1. non-crystalline InGaZnO<sub>4</sub>, Ga atom (bonded to 4 O; 2.88 Å from the defect) at interstitial H (charge -1; as a hydroxyl; nearest metals Ga at 2.4 Å, Ga at 2.5 Å, Ga at 2.7 Å, In at 2.8 Å and Ga at 2.9 Å): r2SCAN (remark: such values missed their lab check; a learned potential made the glass; it may ionize in a larger cell; metals trap two of the electrons, and in HSE06 such forms are almost never as stable as charge +1; the sign means little, as η is near 1) ⁷¹Ga quadrupole coupling C_Q (eQV_zz/h) 18.5 MHz, electric-field-gradient (EFG) asymmetry η 0.90